Task: estimate the transition-state theory on ωB97M-V//r2SCAN+rVV10 result for the reaction Ru(tmm)(CO)3 → Ru(tmm)(CO)2* + CO (Ru(tmm)(CO)3 = tricarbonyl(trimethylenemethane)ruthenium) at a full inhibitor layer of butylphosphonic acid (bound by BuPO3H2 + OH* → PC4H10O3* + H2O; 3.3 per nm²), less one molecule per cell, on amorphous HfO2 with 6.7 OH per nm² (1.19 nm² cell, gas at 10 Pa) (remark: not checked against measurements; an unconfirmed saddle; one patch of a glass that a learned potential made; with estimated vibrations).
Answer: log10 of the net rate per site in s⁻¹, ignoring competing reactions (150 °C) -15.9, log10 of the net rate per site in s⁻¹, ignoring competing reactions (250 °C) -12.9 and log10 of the net rate per site in s⁻¹, ignoring competing reactions (350 °C) -10.9

Task: estimate the transition-state theory on optB88-vdW//r2SCAN+rVV10 result for the reaction N-H* + RuCp2 → N-Ru(C5H5)* + CpH (RuCp2 = bis(cyclopentadienyl)ruthenium) on β-Si<sub>3</sub>N<sub>4</sub>(0001) with 6.0 × 10¹⁴ cm⁻² OH and 6.0 × 10¹⁴ cm⁻² NH (10 Pa gas pressure, 1.50 nm² cell) (remark: r2SCAN+rVV10 missed its lab check on sticking probabilities; a higher saddle may lie on the way; a lower path may exist; a structure isn't fully relaxed; the slab has a lower form; with estimated vibrations).
Answer: log10 of the net rate per site in s⁻¹, ignoring competing reactions (150 °C) -23.0, log10 of the net rate per site in s⁻¹, ignoring competing reactions (250 °C) -18.6, log10 of the net rate per site in s⁻¹, ignoring competing reactions (350 °C) -15.6 and log10 of the net rate per site in s⁻¹, ignoring competing reactions (450 °C) -13.5

Task: estimate the transition-state theory on r2SCAN+rVV10 result for the reaction O-H* + Ru(EtCp)2 → O-Ru(EtCp)* + EtCpH (Ru(EtCp)2 = bis(ethylcyclopentadienyl)ruthenium) at a full inhibitor layer of bis(dimethylamino)dimethylsilane (bound by SiMe2(NMe2)2 + H* → SiC4H12N* + C2H7N; 2.1 per nm²) on OH-terminated amorphous SiO<sub>2</sub> (4.1 OH nm⁻²) (10 Pa gas pressure, 1.45 nm² cell) (remark: not checked against measurements; one patch of a glass that a learned potential made; the slab has a lower form; with estimated vibrations).
Answer: log10 of the net rate per site in s⁻¹, ignoring competing reactions (150 °C) -31.3, log10 of the net rate per site in s⁻¹, ignoring competing reactions (250 °C) -25.9 and log10 of the net rate per site in s⁻¹, ignoring competing reactions (350 °C) -22.3

Q: What does transition-state theory on HSE06-D3(BJ)//r2SCAN+rVV10 give for the reaction O-H* + MoCp2H2 → O-MoH(C5H5)2* + H2 (MoCp2H2 = bis(cyclopentadienyl)dihydridomolybdenum) on OH-terminated amorphous Al<sub>2</sub>O<sub>3</sub> (7.2 OH nm⁻²) (10 Pa gas pressure, 1.11 nm² cell) (remark: r2SCAN+rVV10 missed its lab check on sticking probabilities; one patch of a glass that a learned potential made; the slab has a lower form; with estimated vibrations)?
A: The log10 of the net rate per site in s⁻¹, ignoring competing reactions (150 °C) is -18.9, the log10 of the net rate per site in s⁻¹, ignoring competing reactions (250 °C) is -15.2, the log10 of the net rate per site in s⁻¹, ignoring competing reactions (350 °C) is -12.9 and the log10 of the net rate per site in s⁻¹, ignoring competing reactions (450 °C) is -11.2.